Within r2SCAN, MgAg₂Ge (space group P4/mmm, tetragonal) is found to have a mean Bader charge (Mg) of 1.60 e, a mean Bader charge (Ag) of -0.45 e and a mean Bader charge (Ge) of -0.70 e. Within r2SCAN, Sc₄Mg₅Ag₂ (space group P2/m, monoclinic) is found to have a mean Bader charge (Sc) of 1.15 e and a mean Bader charge (Ag) of -2.30 e.